Computed values

formula & theory & remark & formation energy of the neutral defect, Hf-rich, relative to body-centred cubic Ta [eV] & formation energy of the neutral defect, S-rich, relative to body-centred cubic Ta [eV] \\
\hline
Ta_HfV_S defect pair in a free-standing 1T-HfS$_2$ monolayer & rev-vdW-DF2 & depends on the cell's size; a carrier spreads over the cell; a lower bound, as the guest's own compounds aren't counted; not checked against measurements & 2.95 & 0.59 \\